Calculated properties

When a Ga atom (bonded to 4 O; 3.71 Å from the defect) at interstitial H (charge +1; as a hydroxyl; nearest metals Zn at 2.2 Å, Ga at 2.3 Å, In at 2.4 Å, In at 2.6 Å and Zn at 2.7 Å) in amorphous InGaZnO4 is calculated with r2SCAN (remark: such values missed their lab check; a learned potential made the glass), the quadrupole coupling C_Q of ⁷¹Ga is 18.9 MHz and the field-gradient asymmetry η is 0.46.